Computed values

crystal; space group; system; theory; remark; result; experimental value
AlSiP3; Pnma; -; r²SCAN with HSE06 band edges; only lower bounds; "p-type doping limit above the VBM -0.15 eV; n-type Fermi-level limit below the conduction band edge -0.34 eV"; -
magnesium hexafluoroantimonate; #2; interstitial Mg (Mgᵢ) diffusion, ion charge: 2, path: the easiest; HSE06 on a learned potential's paths; -; activation energy for migration 1.94 eV; -
Sc₃Mg₂; #123; (101)-oriented surface, top layer ScMg, then ScMg and 2 Sc; r2SCAN; -; "shift of the outer Sc atoms toward the vacuum, relative to the slab midplane -0.24 Å; shift of the outer Mg atoms toward the vacuum, relative to the slab midplane 0.09 Å"; -
NiIrO₄; #65; (110)-oriented surface, top layer a half layer of Ni, then O; r2SCAN; -; surface energy 1.53 J/m^2; -
MgCdSi₂P₄; #82; neutral Mg vacancy defect, Mg-rich conditions; r2SCAN; -; defect formation enthalpy ΔHf 4.36 eV; -
Ca2VO4Cl; Pbcm; V vacancy, in the growth that favours it most; r²SCAN with HSE06 band edges; further charges may be stable; "defect formation energy ΔHD,q (q = -4, EF = EV) 18.88 eV; defect formation energy ΔHD,q (q = -5, EF = EV) 23.62 eV"; -
1T-zirconium disulfide; -; Al incorporated on the Zr sublattice, under the most favorable growth conditions for the defect; r²SCAN+rVV10 with HSE06 band edges; further charges may be stable; "defect formation energy ΔHD,q (q = +1, EF = EV) 1.45 eV; defect formation energy ΔHD,q (q = -1, EF = EV) 1.90 eV"; -
zinc-blende GaAs; F-43m; Ge on Ga's site; HSE06; further charges may be stable; donor level (0/+1) below Ec 0.00 eV; GaAs (F-43m): defect level below the conduction band = 6 meV (for Ge, donor)
half-Heusler MgCuSb; -; -; r2SCAN; -; calculated VBM–CBM gap 0.00 eV; -
α-zinc pyrovanadate; -; N incorporated on the O sublattice, Wyckoff position 8f (0.22, 0.27, 0.36); HSE06; -; "donor level (0/+1) above Ev 0.84 eV; donor level (0/+1) below Ec 3.19 eV; acceptor level (-1/0) above Ev 1.87 eV; acceptor level (-1/0) below Ec 2.16 eV"; -
CaAg2; Imma; (101) surface, ending in 2 Ag over Ca; r2SCAN; -; surface energy 0.95 J/m^2; -
Sr₂WO₅; #62; (100)-oriented surface, top layer a half layer of O, then Sr; r2SCAN; -; shift of the outer O atoms toward the vacuum, relative to the slab midplane -0.41 Å; -